According to optPBE-vdW, RhBaPO6 (P312) has a ΔH_f of -1.91 eV/atom.

According to HSE06 hybrid DFT, CuPt2Mg3 (P4/mmm) (remark: without LO-TO splitting) has an ω_max(Γ) of 320 cm^-1.

At the BLYP level, Ir2LaMgGe2 (P-3m1) shows a volume per atom of 20.1 Å³/atom.

At the optB88-vdW level, GaSbSe4 (P-42c) shows a ΔH_f of -0.18 eV/atom.

According to r2SCAN meta-GGA, Zn2HgBeS4 (R3m) (ε_[1-100] = +0.75%, uniaxial) has a calculated lowest direct bandgap of 1.407 eV.

At the DFT-LDA level, BiGa2Cs2AsO (Cm) shows a calculated band-gap energy of 0.39 eV.

According to rVV10, TiTe2 (P63mc) (biaxial ε_∥ = +3%, (0001) plane) (remark: without LO-TO splitting) has an ω_max(Γ) of 241 cm^-1.

According to r2SCAN+SOC, ordered PbGe0.75Sn0.25 (R3m) has a volume per atom of 33.4 Å³/atom.

According to Stillinger-Weber (force field), ZnHg5S2Te4 (P3m1) (remark: without LO-TO splitting) has an ω_max(Γ) of 388 cm^-1.

At the r2SCAN meta-GGA level, TlRb2NaCl6 (R-3) (remark: doubtful) shows a harmonic average of the effective mass of holes over crystal directions of 2.268 m_e.

At the HSE06 hybrid DFT level, NiPtGe2Si2 (R-3m) shows a mean density of states in a window of roughly ±0.2 eV centred on E_F of 0.264 states/eV per atom.

At the SOGGA11 level, ordered PbSi0.5Ge1.5 (Imm2) (remark: doubtful: it includes the strain energy of another functional's geometry) shows a ΔH_f of 0.27 eV/atom.

At the DFT (PBEsol) level, Hg2Ca2SiGe (P-6m2) shows a bulk modulus K of 53 GPa.

At the HISS level, SnGe (F-43m) shows a highest zone-center phonon frequency of the computed cell of 252.8 cm^-1.

According to DFT (PBEsol), Ag2HgBr2I2 (P1) (+0.75% biaxial strain in the (010) plane) (remark: without LO-TO splitting) has an ω_max(Γ) of 146 cm^-1.

According to vdW-DF2, 1T-TaTe2 (P-3m1) has a mean density of states in a window of roughly ±0.2 eV centred on E_F of 0.772 states/eV per atom and an average Fermi velocity of 3.707 10⁵ m/s.

At the HSE06 hybrid DFT level, Pb5S2Se2Te (R3m) shows a calculated lowest direct bandgap of 0.860 eV.

At the mBEEF level, ordered Sn0.5Ge0.25Si0.25 (P3m1) shows a ΔH_f of 0.22 eV/atom.

According to PET-MAD-S 1.6 (machine-learned potential), AlZn2Sr2 (Immm) has a volume per atom of 26.4 Å³/atom.

According to PET-OMAD-S (machine-learned potential), AlInNa2Se3S (P1) has a G_VRH of 8.18 GPa, a Young's modulus (Voigt–Reuss–Hill average) of 22.20 GPa, a highest zone-center phonon frequency of the computed cell of 418.5 cm^-1, a formation energy referenced to the I-4 phases of Na2InAlSe4 and Na2InAlS4 of 0.431 meV atom⁻¹, a Poisson's ratio (Hill) of 0.358 and a longitudinal sound speed in the polycrystalline material of 3.228 km s⁻¹.

At the HSE06 hybrid DFT level, rock-salt SrO (biaxial ε_∥ = -1.2%, (110) plane) shows a calculated band-gap energy of 4.72 eV. When unstrained SrO (Fm-3m) is measured, the band gap is 5.7 eV.

According to WC, Au3NbTa (Cmcm) has a ΔH_f of -0.11 eV/atom.

At the DFT (PBEsol) level, Na2InGaSe4 (I-4) (at 1.5 GPa) (remark: doubtful: it relaxed to a cell whose proportions differ from the given one's by over 8%) shows a softest optical mode frequency at q = 0 (negative if unstable) of 46.40 cm^-1.

According to r2SCAN+D3(BJ), GaCl (Cmcm) (+1.6% uniaxial strain along [001], other dimensions held) (remark: doubtful: it relaxed to a cell whose proportions differ from the given one's by over 8%; without LO-TO splitting) has an ω_max(Γ) of 321 cm^-1.